DFT results

PET-OMAD-S+D3(BJ) (machine-learned potential) predicts that As2SeTe2 [R3m] (remark: without LO-TO splitting) has a top zone-centre optical mode of 204 cm⁻¹.
DFT (PBEsol) predicts that Cs2SnGeBr3Cl3 [Pmmm] (-1.5% biaxial strain in the (001) plane) has a mean biaxial stress (tension positive) of -1.053 GPa.
DFT (PBEsol) predicts that Au₄InSn [C2, #5] (under biaxial strain of +1.6% in the (001) plane) has a distance from Au to its farthest first-shell neighbor of 3.429 angstrom and a perpendicular strain ε⊥ along the (001) normal of -3.211 %.
DFT (PBEsol) gives ordered BeTe₀.₂₅Se₀.₇₅ [P4̄3m, #215] a softest optical mode frequency at q = 0 (negative if unstable) of 116.0 cm⁻¹, a ⟨ε∞⟩ of 6.535, a long-wavelength index of refraction (isotropic average) of 2.556 and a birefringence Δn (ne − no) of 0.000.
DFT (PBEsol) gives Hf₈C₃N₃ [C2/m, #12] an atomic volume of 13.4 Å³ per atom.
DFT-LDA predicts that Ag3Cu2NiSn2 [R3m] (at 12 GPa) has a N(E) within ~0.2 eV of EF of 0.328 states/eV per atom.
DFT (PBEsol) predicts that TaCrMoC₃ [P3m1, #156] has a net spin moment of 0.24 μ_B/atom.
r2SCAN meta-GGA gives RuCu₂Al₆ [I4/mmm, #139] (under 1.5 GPa pressure) a ΔV/V0 of -1.325 %.
DFT (PBEsol) predicts that T1-phase NaNbO₃ (under biaxial strain of -4.5% in the (001) plane) (remark: doubtful) has a direction-averaged hole mass mh (harmonic mean) of 2.151 mₑ.
r2SCAN meta-GGA predicts that KScSn2O6 [Amm2] (at 10 GPa) has an a-axis length of 7.920 angstrom, a unit cell dimension b of 5.531 angstrom, a length of lattice vector c of 5.702 angstrom, a calculated density of 5.551 g cm⁻³, an average nearest-neighbour interatomic distance of 2.064 angstrom and a ⟨dNN⟩ (Sn site, 6-fold coordination) of 2.007 angstrom.
DFT (PBEsol) predicts that InGaAsSb [Pmm2] (+1.5% biaxial strain in the (001) plane) (remark: doubtful: the k-mesh, or the interpolation on it, may be too coarse) has a strain-induced change in total energy of 2.713 meV per atom.
WC gives ordered Ni₃Ga₀.₅Al₀.₅ [P4/mmm, #123] (under 3 GPa pressure) a N(E) within ~0.2 eV of EF of 0.926 states/eV per atom, a spin polarization near the Fermi level of -32.58 % and a largest single-site spin moment (m_max) of 0.227 Bohr magnetons.
DFT (PBE) predicts that Ga2Al5As7 [C2] (C2 order with 48% unlike pairs) (remark: doubtful: it includes the strain energy of another functional's geometry) has a ΔEf of -0.46 eV/atom.
rigid-ion Morse (force field) gives BaSrTi₂O₆ [Fm3̄m, #225] (+1.5% biaxial strain parallel to (001), zero out-of-plane strain) a strain-induced change in total energy of 6.100 meV per atom and a mean biaxial stress (tension positive) of 5.018 GPa.
r2SCAN meta-GGA gives Ti₃InN₄ [Pm3̄m, #221] a N(E) within ~0.2 eV of EF of 0.463 states/eV per atom.
DFT (PBE) gives PdPt₂ [P3̄m1, #164] a ΔEf of -0.02 eV/atom.